First-principles data

Q: What does RPBE//r²SCAN+rVV10 give for the removal of one surface atom as Nb(g) on initially bare Nb(110), after adsorbing 4.3 S per nm² (0.92 nm² cell) (remark: not checked against measurements; an upper bound)?
A: The removal energy of the most easily removed site found, with surface species providing any ligands is 7.55 eV.

Q: What does HSE06//r²SCAN+rVV10 give for the removal of one surface atom as GeF4(g) on Ge(100)-(2×1), with one H on each dimer atom, after replacing 6.3 H per nm² by F (1.28 nm² cell) (remark: not checked against measurements; an upper bound)?
A: The removal energy of the most easily removed site found, with surface species providing any ligands is 3.36 eV.

Q: What does HSE06//r²SCAN+rVV10 give for the removal of one surface atom as CF4(g) on diamond(100)-(2×1), with one H on each dimer atom, after replacing 15.8 H per nm² by F (1.01 nm² surface cell) (remark: not checked against measurements; an upper bound)?
A: The removal energy of the most easily removed site found, with surface species providing any ligands is 6.81 eV.

Task: estimate the RPBE//r²SCAN+rVV10 result for the removal of one surface atom as SiF(g) on initially bare 4H-SiC(11-20), after adsorbing 3.7 HF per nm² (1.07 nm² cell) (remark: not checked against measurements; an upper bound).
Answer: removal energy of the most easily removed site found, with surface species providing any ligands 8.13 eV

Q: What does rev-vdW-DF2//r²SCAN+rVV10 give for the removal of one surface atom as SiF3(g) on HF-covered Si(111):H (one H atop each top-layer Si atom, 5.2 adsorbed HF per nm²) (1.15 nm² surface cell) (remark: not checked against measurements; a rebuilt layer, which a real surface needn't reach; an upper bound)?
A: The removal energy of the most easily removed site found, with surface species providing any ligands is 2.91 eV.

Q: What does rev-vdW-DF2//r²SCAN+rVV10 give for the removal of one surface atom as AuF2(g) on initially clean Au(100) after adsorption of 11.9 F atoms per nm² (1.34 nm² surface cell) (remark: not checked against measurements; a rebuilt layer, which a real surface needn't reach; an upper bound)?
A: The removal energy of the most easily removed site found, with surface species providing any ligands is 2.26 eV.

Task: estimate the RPBE//r²SCAN+rVV10 result for the removal of one surface atom as H2O(g) on rearranged form of amorphous InGaZnO4 with OH, after adsorbing 5.2 HCl per nm² (1.16 nm² cell) (remark: not checked against measurements; a rebuilt layer, which a real surface needn't reach; an upper bound; one patch of a glass that a learned potential made).
Answer: removal energy of the most easily removed site found, with surface species providing any ligands 0.42 eV

Task: estimate the rev-vdW-DF2//r²SCAN+rVV10 result for the removal of one surface atom as GaCl3(g) on Cl adsorbed on clean In0.5Ga0.5As(110), coverage 12.3 nm⁻² (1.46 nm² surface cell) (remark: not checked against measurements; a rebuilt layer, which a real surface needn't reach; an upper bound; the alloy is an ordered stand-in).
Answer: removal energy of the most easily removed site found, with surface species providing any ligands 1.00 eV

Task: estimate the RPBE//r²SCAN+rVV10 result for the removal of one surface atom as SrCl2(g) on clean SrO-terminated tetragonal SrTiO3(001) surface after substitution of 7.4 O nm⁻² by 2 Cl each (1.21 nm² surface cell) (remark: not checked against measurements; a rebuilt layer, which a real surface needn't reach; an upper bound).
Answer: removal energy of the most easily removed site found, with surface species providing any ligands 2.89 eV

Q: What does RPBE//r²SCAN+rVV10 give for the removal of one surface atom as NF3(g) on ZrN(100), initially unterminated, after 2.4 N/nm² were exchanged for 3 F each (0.84 nm² surface cell) (remark: not checked against measurements; an upper bound)?
A: The removal energy of the most easily removed site found, with surface species providing any ligands is 15.40 eV.

Q: What does rev-vdW-DF2//r²SCAN+rVV10 give for the removal of one surface atom as GeH2(g) on initially bare Si0.5Ge0.5(100)-p(2×2) with buckled dimers after adsorption of 13.1 H per nm² (1.23 nm² surface cell) (remark: not checked against measurements; a rebuilt layer, which a real surface needn't reach; an upper bound; one random arrangement of the alloy)?
A: The removal energy of the most easily removed site found, with surface species providing any ligands is 2.73 eV.

Task: estimate the RPBE//r²SCAN+rVV10 result for the removal of one surface atom as Ru(g) on initially clean Ru(10-10) after adsorption of 4.4 F atoms per nm² (0.92 nm² surface cell) (remark: not checked against measurements; an upper bound; its electronic state is in doubt; r2SCAN+rVV10's magnetism here may be an artefact).
Answer: removal energy of the most easily removed site found, with surface species providing any ligands 6.72 eV

Q: What does r²SCAN+rVV10 give for the removal of one surface atom as TaH(g) on H-covered cubic TaN(100) at a coverage of 10.4 H atoms/nm², starting from the clean surface (0.77 nm² surface cell) (remark: not checked against measurements; a rebuilt layer, which a real surface needn't reach; an upper bound; r2SCAN+rVV10's magnetism here may be an artefact; the slab may be too thin; the starting surface has a lower form)?
A: The removal energy of the most easily removed site found, with surface species providing any ligands is 8.46 eV.

Q: What does r²SCAN+rVV10 give for the removal of one surface atom as Ir(g) on initially clean Ir(100) after adsorption of 0.9 S atoms per nm² (1.18 nm² surface cell) (remark: not checked against measurements; an upper bound)?
A: The removal energy of the most easily removed site found, with surface species providing any ligands is 8.34 eV.

Q: What does rev-vdW-DF2//r²SCAN+rVV10 give for the removal of one surface atom as RhBr3(g) on initially bare Rh(111), after adsorbing 5.4 Br per nm² (0.75 nm² cell) (remark: not checked against measurements; an upper bound; r2SCAN+rVV10's magnetism here may be an artefact)?
A: The removal energy of the most easily removed site found, with surface species providing any ligands is 8.06 eV.

Task: estimate the RPBE//r²SCAN+rVV10 result for the removal of one surface atom as GaF3(g) on GaN(10-10) with 2.0 × 10¹⁴ HF cm⁻² adsorbed, terminated by one F on each top Ga and one H on each top N (0.99 nm² surface cell) (remark: not checked against measurements; an upper bound).
Answer: removal energy of the most easily removed site found, with surface species providing any ligands 2.07 eV